Calculated properties

- Mo (space group Im-3m), C-N pair (interstitial C and interstitial N), 108-site supercell: r2SCAN C-N distance (in the most stable configuration found) 3.66 Å